DFT results

With HSE06, with the vacuum from r2SCAN+rVV10, we obtain for the (110) surface of magnesium indium selenide (MgIn₂Se₄) [Imma, #74] a HSE06 ionization potential of the most stable surface of 6.28 eV and an electron affinity χ calculated with HSE06 of 5.14 eV.
With HSE06, with the vacuum from r2SCAN+rVV10, we obtain for the (100) surface of defect chalcopyrite cadmium gallium selenide [I-4, #82] a HSE06 ionization potential of the most stable surface of 7.00 eV and an electron affinity χ calculated with HSE06 of 4.51 eV.
With HSE06, with the vacuum from r2SCAN+rVV10, we obtain for the (001) surface of ordered ScOI₀.₅Cl₀.₅ [Pmmn, #59] a HSE06 ionization potential of the most stable surface of 6.55 eV and an electron affinity χ calculated with HSE06 of 3.39 eV.
Calculations on the (001) surface of F1 In1 S2 Sr1 [Pmmn, #59] with HSE06, with the vacuum from r2SCAN+rVV10 yield a HSE06 ionization potential of the most stable surface of 6.82 eV and an electron affinity χ calculated with HSE06 of 5.04 eV.
Calculations on the (0001) surface of Ag3 As2 K3 [R-3m, #166] with HSE06, with the vacuum from r2SCAN+rVV10 yield a HSE06 ionization potential of the most stable surface of 2.87 eV and an electron affinity χ calculated with HSE06 of 1.23 eV.
Calculations on the (001) surface of thallium oxychloride (TlOCl) [Pmmn, #59] with HSE06, with the vacuum from r2SCAN+rVV10 yield a HSE06 ionization potential of the most stable surface of 8.41 eV and an electron affinity χ calculated with HSE06 of 6.55 eV.
Calculations on the (110) surface of thallium tantalum selenide (Tl₃TaSe₄) [I-43m, #217] with HSE06, with the vacuum from r2SCAN+rVV10 yield a HSE06 ionization potential of the most stable surface of 5.58 eV and an electron affinity χ calculated with HSE06 of 2.81 eV.
With HSE06, with the vacuum from r2SCAN+rVV10, we obtain for the (100) surface of BeGa2Se4 [I-4] a HSE06 ionization potential of the most stable surface of 6.81 eV and an electron affinity χ calculated with HSE06 of 3.84 eV.